Calculated properties

Crystal, Symmetry, Functional, Mean distance d_avg of the 6 nearest atoms from the Ta site [Å]
monoclinic lithium bismuth tantalum oxide (LiBi4Ta3O14), C2/c, DFT-r2SCAN, 1.993
monoclinic titanium tantalum molybdenum selenide (Ti2TaMoSe8), Cm, r2SCAN+rVV10, 2.582
monoclinic WTaS2Se2, Pm, r2SCAN+D3(BJ), 2.537
monoclinic Sn2TaS4Se2, C2/m, r2SCAN+rVV10, 2.524
Cr2TiTaN4, Cm, DFT-PBEsol, 2.168
monoclinic SnTaTeS2Se, Cm, r2SCAN+rVV10, 2.607
monoclinic TaTl2Cl2Br4, C2/m, DFT-r2SCAN, 2.507
monoclinic tantalum titanium tin selenide (TaTiSn2Se8), C2/m, DFT-r2SCAN, 2.596
monoclinic tantalum tin selenide (TaSn3Se8), P2/m, rev-vdW-DF2, 2.616
monoclinic tantalum gallium chloride (Ta2GaCl6), C2/m, r2SCAN+rVV10, 2.514
monoclinic tantalum tin oxide (Ta3SnO8), P2, DFT-r2SCAN, 2.037
Ca2RuTaO6, C2/m, DFT-r2SCAN, 1.980
monoclinic hafnium tantalum chromium carbide (HfTa2CrC4), C2/m, DFT-r2SCAN, 2.218
monoclinic zirconium tantalum tungsten carbide (ZrTa2WC4), C2/m, DFT-r2SCAN, 2.228